{"formula": "amorphous SiO2 with 4.1×10¹⁴ OH/cm²", "case": "reaction O-H* + HfCp2Me2 → O-Hf(C5H5)2Me* + CH4 (HfCp2Me2 = bis(cyclopentadienyl)dimethylhafnium) at a full inhibitor layer of (dimethylamino)trimethylsilane (bound by SiMe3(NMe2) + H* → SiC3H9* + C2H7N; 2.8 per nm²), less one molecule per cell,, cell footprint 1.45 nm²", "xc": "r²SCAN+rVV10", "remark": "one patch of a glass that a learned potential made; the slab has a lower form", "reacting H-C distance at the transition state [Å]": 1.40, "reacting Hf-O distance at the transition state [Å]": 2.75, "reacting O-H distance at the transition state [Å]": 1.19, "reacting Hf-C distance at the transition state [Å]": 2.44}
{"formula": "amorphous Si3N4 with surface densities of 4.3 NH2 and 4.3 NH per nm²", "case": "reaction N-H* + Hf(MeCp)2Me2 → N-Hf(MeCp)2Me* + CH4 (Hf(MeCp)2Me2 = dimethylbis(methylcyclopentadienyl)hafnium) at a full inhibitor layer of acetic acid (bound by AcOH + NH2* → C2H3O2* + NH3; 4.3 per nm²), less one molecule per cell,, cell footprint 1.16 nm²", "xc": "r²SCAN+rVV10", "remark": "one patch of a glass that a learned potential made; the slab has a lower form", "reacting H-C distance at the transition state [Å]": 1.22, "reacting Hf-N distance at the transition state [Å]": 3.43, "reacting N-H distance at the transition state [Å]": 1.61, "reacting Hf-C distance at the transition state [Å]": 2.46}
{"formula": "amorphous Al2O3 with 7.2×10¹⁴ OH/cm²", "case": "reaction O-H* + Mo(MeCp)(CO)2(NO) → O-Mo(CO)2(NO)* + MeCpH (Mo(MeCp)(CO)2(NO) = dicarbonyl(methylcyclopentadienyl)(nitrosyl)molybdenum) at a full inhibitor layer of acetylacetone (enol) (bound by Hacac + OH* → C5H7O2* + H2O; 3.6 per nm²), cell footprint 1.11 nm²", "xc": "r²SCAN+rVV10", "remark": "a surface atom is drawn up, over an unknown barrier; an unconfirmed saddle; one patch of a glass that a learned potential made; the slab has a lower form", "reacting H-C distance at the transition state [Å]": 1.23, "reacting Mo-O distance at the transition state [Å]": 2.15, "reacting O-H distance at the transition state [Å]": 1.45, "reacting Mo-C distance at the transition state (shortest of 5) [Å]": 2.60, "reacting Mo-C distance at the transition state (longest of 5) [Å]": 3.91}